Calculated properties

Q: What does hybrid DFT (HSE06) give for Al<sub>2</sub>O<sub>3</sub> (#60)?
A: The theoretical energy band gap is 7.5 eV.
Experimentally, Al2O3 (phase not stated) has a band gap of 8.8 eV (approximate).

Q: What does DFT (r2SCAN) give for the (11-20) surface of Hf4InC2As (P-6m2) (5.0 Å film)?
A: The theoretical energy band gap is 0.0 eV.

Task: estimate the hybrid DFT (HSE06) result for Ca2PdPtIn (C2).
Answer: theoretical energy band gap 0.0 eV

Task: estimate the PBEsol+D3 result for a (1 1 0)-oriented NaO surface (#64) (8.6 Å film).
Answer: theoretical energy band gap 2.1 eV